{"formula": "I4/mcm CuAl2(101) on Fd-3m MgAl2O4(110)", "xc": "r²SCAN+rVV10", "remark": "this method failed a lab check: work of separation", "work of separation per unit area [J/m²]": 1.25}
{"formula": "film of LaCrO3 (100) (Pnma) on NdScO3 (100) (Pnma)", "xc": "r²SCAN+rVV10", "work of separation per unit area [J/m²]": 3.31, "shortest distance across the interface [Å]": 1.99, "interface dipole (ID) [eV]": 0.139}
{"formula": "film of SrTl (110) (Pm-3m) on InGaP2 (100) (P-4m2) [zincblende (110)], coincidence cell 3", "xc": "r²SCAN+rVV10", "remark": "this method failed a lab check: work of separation", "work of separation per unit area [J/m²]": 1.22}
{"formula": "CaB2O4 (001) (Pbcn) deposited on CuInSe2 (110) (I-42d)", "xc": "r²SCAN+rVV10 with HSE06 band edges", "valence band discontinuity ΔEv (positive if higher in CaB2O4) [eV]": -2.60, "conduction band discontinuity ΔEc (positive if higher in CaB2O4) [eV]": 3.88}